crystal	space group	method	formation energy [eV per atom]
Au1 K1 S1	C2/m, monoclinic	r2SCAN+rVV10	-0.81